Formula & Symmetry & System & Functional & Remark & Result \\
\hline
InGaZnO4 (indium gallium zinc oxide) & No. 10 & Pt dopant on a Ga site, with its cations ordered, in its lowest form at each charge & HSE06 & not checked against measurements & change in formation energy at a hydrostatic volume change of -1.5% (charge -1, Fermi level at the valence band top) 118 meV; change in formation energy at a hydrostatic volume change of +1.5% (charge -1, Fermi level at the valence band top) -124 meV; change in formation energy at -2% biaxial strain in the (001) plane (charge -1, Fermi level at the valence band top) 406 meV; change in formation energy at +2% biaxial strain in the (001) plane (charge -1, Fermi level at the valence band top) -375 meV; change in formation energy at -1% strain under uniaxial stress along [100] (charge -1, Fermi level at the valence band top) -12 meV; change in formation energy at +1% strain under uniaxial stress along [100] (charge -1, Fermi level at the valence band top) 10 meV \\
ZnO (zinc(II) oxide) & No. 186 & antimony on the oxygen site at the (10-10) inversion domain boundary (IDB*), charge -1 & r²SCAN & not checked against measurements & segregation energy (on the site nearest the fault plane, negative if bound) 0.106 eV; segregation energy (on the lowest site near the fault, negative if bound) -0.090 eV \\
a-Ta3N5 & - & reaction Ta-N + H2O → Ta-OH + H-N of one molecule with one Ta-N bond, at one 2.09 Å bond picked as typical, with the attacked Ta bonded to 5 N, and the leaving N to 4 Ta at angles of 97°, 99° and 148° to the bond & rev-vdW-DF2 on r2SCAN+rVV10 geometries & barely checked against measurements; a learned potential made the glass; other bonds change too; probably about 0.2 eV too low, to judge by coupled cluster on molecules; the search is unsure in glasses with a metal; the attacked bond doesn't fully break & transition-state energy (relative to the free gas and the empty glass) 0.35 eV; activation barrier (from the molecule's lowest state beside the bond) 0.82 eV \\
baddeleyite-type hafnium dioxide & - & H dopant on an O site, threefold O site, charge -1, H relaxed off the site, no free-carrier scattering, 1e20 defects/cm³ & HSE06 (partly with r2SCAN force constants) + T-matrix and Boltzmann transport & the same calculation in r2SCAN missed its lab check on dopants that give free carriers; the change in the bonds probably reaches beyond the atoms calculated; the host's anharmonic force constants fit less well than usual; rough, as an atom is too loosely held to be harmonic & mean phonon-defect scattering rate from the mass change alone (1.5 THz) 0.0078 ns⁻¹; mean phonon-defect scattering rate from the mass change alone (2 THz) 0.022 ns⁻¹; mean phonon-defect scattering rate from the mass change alone (3 THz) 0.097 ns⁻¹; mean phonon-defect scattering rate from the mass change alone (4 THz) 0.49 ns⁻¹; mean phonon-defect scattering rate from the mass change alone (6 THz) 6.7 ns⁻¹; mean phonon-defect scattering rate from the mass change alone (8 THz) 24 ns⁻¹ \\
β-trisilicon tetranitride & No. 176 & N vacancy, on the N site with 3 Si neighbours at a mean 1.74 Å, net spin 1 μB at charge 0 and 0 μB at charge -1, in a metastable form at charge 0 & HISS & from an extrapolated curve; such barriers missed their lab check, and real ones can be far lower & classical capture barrier from the configuration-coordinate curves (electron capture at charge 0) 0.95 eV \\
unpassivated, adsorbate-free Si(001) surface, 2×1 & - & reaction SiCl4(g) → SiCl3* + Cl* (dissociative adsorption; the two halves go to the two atoms of one dimer) at whichever two nearby dimer atoms give the lowest path (bare Si and bare Si), 2.36 nm² cell & rev-vdW-DF2//r2SCAN+rVV10 & not checked against measurements & adsorption energy before reaction (negative if bound) -0.42 eV; reaction energy (from the separated reactants to the product) -2.43 eV \\
CHCHCCH* → CHCHC* + CH* on Rh(211) & - & - & optB88-vdW//rev-vdW-DF2 & not checked against measurements & reaction energy (each species adsorbed separately) -0.54 eV \\
O-vacancy defect near the interface of an amorphous HfO2 film on amorphous InGaZnO4 & - & 0.1 Å into the amorphous InGaZnO4 from interface 2, at a site bonded to 2 Hf + 1 In + 1 Zn & r²SCAN & one site in one model; shallow levels aren't counted; a nearby site is lower; a lower state of another sort isn't counted; a lower structure may be missing & stable charge across the gap of amorphous InGaZnO4 2 e \\
CF3⁻ formation from C5F10O by gas-phase DEA with loss of neutral (CF3)2CFCO & - & parent molecule: perfluoro(3-methyl-2-butanone) & ωB97M-V//ωB97X-D3(BJ) & not checked against measurements & thermochemical threshold energy at 0 K 1.68 eV \\
clean TiN(100) & - & reaction [C2H5O]* + Ru(EtCp)2 → EtCp* + [C2H5O]Ru(EtCp) (Ru(EtCp)2 = bis(ethylcyclopentadienyl)ruthenium) at a full inhibitor layer of ethanol (bound by EtOH → C2H5O* + ½ H2; 6.7 per nm²), 1.78 nm² cell & r2SCAN+rVV10 & not checked against measurements; from a constrained structure, not a true saddle & transition-state energy (relative to the separated reactants) 7.99 eV; activation barrier (from the adsorbed state) 8.62 eV \\
amorphous SiO2 with 4.1 OH/nm² & - & reaction AcOH → OAc* + H* (by O-H scission, opening one of the surface's Si-O bonds; AcOH = acetic acid), 1.45 nm² cell, gas at 10 Pa & transition-state theory on optB88-vdW//r2SCAN+rVV10 & r2SCAN+rVV10 missed its lab check on sticking probabilities; a lower path may exist; one patch of a glass that a learned potential made; the slab has a lower form; with estimated vibrations & log10 of the rate constant of the reaction from the adsorbed state in s⁻¹ (250 °C) -1.8 \\
gas-phase dissociation Pd(allyl)(OH) → Pd(OH) + allyl & - & - & r2SCAN-D4//ωB97X-D3(BJ) & not checked against measurements & bond dissociation energy at 0 K 2.96 eV \\
wurtzite AlN with Ca on 16.7% of the cation sites and Hf on 16.7% of the cation sites & - & (0001) film at -3% biaxial strain, one quasi-random Al32Ca8Hf8N48 cell & r2SCAN+rVV10 & - & density 4.845 g/cm³; effective polar phonon frequency (perpendicular to c) 580 cm-1; effective polar phonon frequency (along c) 519 cm-1 \\
the reaction CCCCC* → CCCC* + C* on Ir(211) & - & - & harmonic transition-state theory on rev-vdW-DF2 & this method missed its lab check on barriers & log10 of the forward rate constant in s⁻¹ (200 °C) -1.4; log10 of the forward rate constant in s⁻¹ (300 °C) 1.1; log10 of the forward rate constant in s⁻¹ (400 °C) 2.8; log10 of the backward rate constant in s⁻¹ (300 °C, per site at unit coverages) -2.4 \\
a-InGaZnO (In:Ga:Zn = 1:2:1) & - & O atom (bonded to 1 In, 1 Ga and 1 Zn; to 1 In and 2 Ga without the defect; 3.03 Å from the defect) at interstitial H (charge -1; as H on metal; nearest metals Zn at 1.5 Å, Ga at 2.1 Å, In at 3.3 Å, Zn at 3.4 Å and Ga at 3.5 Å) & HSE06 on r2SCAN geometries & such values missed their lab check; a learned potential made the glass; usually not the lowest form at this charge; includes a lasting rearrangement of the glass & quadrupole coupling C_Q of ¹⁷O -4.10 MHz \\
(Li, Si)-codoped w-GaN with Li on 4.17% and Si on 8.33% of cation sites & - & stress-free, one quasi-random Ga42Si4Li2N48 cell, single domain & LDA & not checked against measurements & piezoelectric constant e33 0.83 C/m²; piezoelectric constant e31 -0.45 C/m²; piezoelectric constant e15 -0.32 C/m²; piezoelectric constant e31,f of a clamped film -0.65 C/m² \\